silicon telluride (P-31m, trigonal), two-dimensional (2D) nanosheet, 3-layer
functional: rVV10
density of states within about 0.2 eV of the Fermi level: 0.361 states/eV per atom

AgAu5Zn3Ga6 (P31m), middle pair
functional: r²SCAN+SOC
remark: doubtful: it includes the strain energy of another functional's geometry
interaction energy of the pair (negative for attraction): -0.021 eV

cubic BaFeO3 (Pm-3m)
functional: vdW-DF-cx
remark: doubtful
spin polarisation near the Fermi level: -22.03 %

Sn2SiGe2 (C2/m, monoclinic), (110) slab, 9.7 Å slab
functional: HSE06
work function: 4.29 eV

Heusler Co2MnGa (Fm-3m, cubic), Ru dopant on a Ga site (Ru_Ga), sublattice concentration 1/8
functional: rVV10
substitution energy: 1.52 eV

PdAuIn (R-3m, rhombohedral), (11-20) slab, 6.6 Å slab
functional: HSE06
density of states within about 0.2 eV of the Fermi level: 0.252 states/eV per atom

Zn8SeTe7 (Cm, monoclinic), neutral interstitial F (F_i), periodic cell with 32 atoms
functional: PBEsol
theoretical widest gap near the Fermi level: 1.069 eV
theoretical gap between filled and empty levels: 0.000 eV

Ti (R-3m), (11-20) surface, 5.8 Å film
functional: EAM (force field)
surface energy: 1.50 J/m2
measured: Ti (phase not stated): mean surface energy 1.69 J/m² (at melting point)

NaAgZnCdIn2S6 (Pm, monoclinic)
functional: vdW-DF-C09
volume: 24.4 Å³/atom

RuAlO4 (P21/c, monoclinic)
functional: PBEsol+DMFT
largest lasting moment of a d shell in the paramagnet: 2.222 μB
largest instantaneous moment of a d shell: 2.577 μB

Y4SiPTe2 (P2/m, monoclinic)
functional: PBEsol
energy of formation: -1.41 eV/atom

MnPd3Al4 (P4/mmm, tetragonal), Re dopant on a Mn site (Re_Mn), sublattice concentration 1/4
functional: MACE-MPA-0 (machine-learned potential)
substitution energy: 0.18 eV

TiMoSe4 (Cm), neutral Se-on-Mo antisite, 36-atom cell, from the pure elements
functional: HSE06+D3(BJ)
remark: doubtful: it includes the strain energy of another functional's geometry
defect formation energy: 2.31 eV

RuCuGa2 (P4/mmm, tetragonal), (110) slab, 8.8 Å slab
functional: r2SCAN
density of states within about 0.2 eV of the Fermi level: 0.446 states/eV per atom

Cs3IrH6 (Fm-3m, cubic), (110) slab, 6.3 Å slab
functional: HSE06
distance between the film's outermost nuclei: 4.724 Å
shortest distance between two atoms: 1.650 Å

HfZrCoSi2 (C2/m, monoclinic), (010) slab, 5.8 Å slab
functional: r2SCAN
surface energy: 2.61 J/m2

Si4C (C2, monoclinic), N dopant on a C site (N_C), sublattice concentration 1/8
functional: HSE06
theoretical widest gap near the Fermi level: 0.932 eV
theoretical gap between filled and empty levels: 0.000 eV
measured: Si0.8C0.2 (alloy, amorphous): band gap 2.0 eV (film, plasma-deposited from SiH4 and C2H4)

CaAu2GaGe (P4/nmm, tetragonal), (100) slab, 6.4 Å slab
functional: PBEsol
density of states within about 0.2 eV of the Fermi level: 0.605 states/eV per atom

CaY5Se6 (C2/m, monoclinic), (010) slab, 12.1 Å slab
functional: r2SCAN
density of states within about 0.2 eV of the Fermi level: 0.489 states/eV per atom

Pt5Al (P4/mmm, tetragonal)
functional: r²SCAN+SOC
density of states within about 0.2 eV of the Fermi level: 0.955 states/eV per atom

In2AlSb3 (P1, triclinic), Se dopant on a Sb site (Se_Sb) (next to 3 Al, 1 In and 2 Sb), sublattice concentration 1/18
functional: WC
density of states within about 0.4 eV of the Fermi level: 0.385 states/eV per atom

Cd4Hg3ZnS8 (Pm, monoclinic)
functional: HSE06
energy of formation: -0.60 eV/atom

Mg7CuO8 (P4/mmm, tetragonal), neutral Mg vacancy (V_Mg) (site 3 of 4), 32-atom supercell, referenced to the pure elements
functional: PET-OMat-S (machine-learned potential)
defect formation energy: 6.50 eV

ScRuPtSn (I-4m2, tetragonal), (100) slab, 8.6 Å slab
functional: PBEsol
surface energy: 1.74 J/m2